DFT results

Task: estimate the HSE06 result for hexagonal AlN (aluminum nitride) (No. 187).
Answer: calculated bandgap 2.9 eV
Measurements on AlN (2H, P63mc) find a band gap of 6.2 eV (direct).